Simulation summary

1. Nb2S3O (Pm, #6): TM (remark: doubtful: it includes the strain energy of another functional's geometry) alloy formation enthalpy from the R3m parent compounds NbO2 and NbS2 9.693 meV/atom
2. Nb2SO3 (Pm, #6): HSE06+D3(BJ) (remark: doubtful: the cell and its end members may not have kept one structure) alloy formation enthalpy from the R3m parent compounds NbO2 and NbS2 7.013 meV/atom
3. NbSO (Pm, #6): rVV10 (remark: doubtful: the cell and its end members may not have kept one structure) alloy formation enthalpy from the R3m parent compounds NbO2 and NbS2 1.227 meV/atom